[r2SCAN on HSE06 geometries] gallium nitride (GaN), phosphorus dopant on a nitrogen site (P_{N}), charge +1, spin 1/2, about C1 symmetry, nucleus: Ga with 3 N at 1.90 to 1.92 Å and 1 P at 2.29 Å, 2.29 Å from the atom with the most spin (remark: the isotropic part lacks core polarization; in a test radical the isotropic part was over 25% off the all-electron value): gallium-69 contact hyperfine constant = -80.7 MHz, b(⁶⁹Ga) (axial hf term, A∥ = a + 2b) = 18.4 MHz